- Si(001)-(2×1) slab with the remaining surface sites passivated by hydrogen, band of the antisymmetric deformation of SiH3 bonded to Si (2 modes per cell) at the reacting site after the step Si2H6(g) → SiH3* + SiH3* (at the two atoms of one dimer (bare Si and bare C)), 2.4 nm² cell: rev-vdW-DF2 (remark: the product may have lower forms) intensity-weighted centroid of the harmonic frequencies 904 cm⁻¹
- β-Si$_{3}$N$_{4}$(0001) (NH$_{2}$: 6.0 nm⁻², NH: 6.0 nm⁻²), band of the bend of NH bonded to two Si (the higher in wavenumber of 2 such; one mode per cell) at the reacting site after the step Ru(dmbd)(CO)3 → Ru(dmbd)(CO)2* + CO (dmbd = 2,3-dimethylbutadiene), 1.5 nm² cell: GGA-PBEsol (remark: such values missed their lab check in r2SCAN+rVV10; the product may have lower forms) harmonic normal-mode frequency 1152 cm⁻¹
- m-HfO$_{2}$, S$_{\mathrm{O}}$-N$_{\mathrm{O}}$ complex, charge +1, at a 3-fold site of O, C1 symmetry, local vibrational mode: the only one: RPBE at r2SCAN's lattice (remark: its lab check passed, but had no case like this; may lie within the host's longitudinal optical band) mode frequency (harmonic) 828 cm⁻¹
- bare iridium (111) substrate, band of the symmetric Co-C stretch of CH bonded to two C and Co (one mode per cell) at the reacting site after the step CoCp(CO)2 → Co(C5H5)(CO)* + CO*, 1.0 nm² cell: rev-vdW-DF2 (remark: such values missed their lab check in r2SCAN+rVV10; the product may have lower forms) harmonic normal-mode frequency 426 cm⁻¹
- amorphous InGaZnO$_{4}$ with 6.9 OH/nm², band of the wag of CH2 bonded to C and Zn (mixed with the rock of CH3 bonded to C; one mode per cell) at the reacting site before the step O-H* + O-ZnEt* → (O)2Zn* + C2H6 (earlier: ZnEt2 binds at O-H and loses Et as C2H6), 1.2 nm² cell: r2SCAN+rVV10 (remark: such values missed their lab check in r2SCAN+rVV10; one small patch, and a learned potential made the glass) harmonic normal-mode frequency 1192 cm⁻¹, ω$_{harm}$ (D in place of H) 987 cm⁻¹
- α-cristobalite SiO$_{2}$(101) surface with 4.9 single silanol groups per nm², band of the antisymmetric C-H stretch of CH3 bonded to C (12 modes per cell) at the reacting site after the step O-H* + Hf(OiPr)4 → O-Hf(OiPr)3* + iPrOH, 1.6 nm² cell: r2SCAN+rVV10 (remark: such values missed their lab check in r2SCAN+rVV10; the product may have lower forms) intensity-weighted centroid of the harmonic frequencies 3098 cm⁻¹, fundamental frequency in the Morse oscillator model 2970 cm⁻¹, ω$_{harm}$ (D in place of H) 2294 cm⁻¹
- wurtzite ZnO (P63mc), Si on Zn's site next to a vacancy of Zn, charge 0, C1 symmetry, local vibrational mode: the 2nd highest of 5 found about its light atoms, mainly a stretch of O-Si: r²SCAN (remark: its lab check passed, but had no case like this; further local modes may be missing) mode frequency (harmonic) 815 cm⁻¹, harmonic frequency with the defect's ²⁸Si replaced by ³⁰Si 803 cm⁻¹, harmonic LVM frequency with one ¹⁶O located 1.67 Å from the defect Si replaced by ¹⁸O 801 cm⁻¹
- Ge(111), with one H on each top Ge atom, band of the rock of CH3 bonded to N (mixed with the antisymmetric N-C stretch of CH3 bonded to N; the 3rd highest in wavenumber of 3 such; 6 modes per cell) at the reacting site after the step Ge-H* + Hf(NMe2)4 → Ge-Hf(NMe2)3* + HNMe2, 1.2 nm² cell: rev-vdW-DF2 (remark: the product may have lower forms) intensity-weighted centroid of the harmonic frequencies 1050 cm⁻¹
- wurtzite GaN (P63mc), Mn on Ga's site next to interstitial Be, charge +1, Cs symmetry, local vibrational mode: the 2nd highest of 7: r²SCAN mode frequency (harmonic) 787 cm⁻¹
- alpha-Al$_{2}$O$_{3}$, Ge$_{\mathrm{Al}}$-C$_{\mathrm{O}}$ complex, charge 0, C1 symmetry, local vibrational mode: the only one: RPBE at r2SCAN's lattice (remark: its lab check passed, but had no case like this) mode frequency (harmonic) 979 cm⁻¹
- beta-Ga$_{2}$O$_{3}$, Si$_{\mathrm{Ga}}$-In$_{\mathrm{Ga}}$ complex, charge +1, at a 6-fold site of Ga and a 4-fold site of Ga, C1 symmetry, local vibrational mode: the highest of 4, mainly a stretch of O-Si: HSE06 at r2SCAN's lattice (remark: its lab check passed, but had no case like this) mode frequency (harmonic) 914 cm⁻¹
- bare ruthenium (0001) substrate, band of the skeletal bend at C bonded to O and Ru (mixed with the skeletal bend at Ru bonded to C and 9 Ru; 2 modes per cell) at the reacting site after the step Ni(CO)4 → Ni(CO)3* + CO*, 1.0 nm² cell: r2SCAN+rVV10 (remark: such values missed their lab check in r2SCAN+rVV10; the product may have lower forms) intensity-weighted centroid of the harmonic frequencies 431 cm⁻¹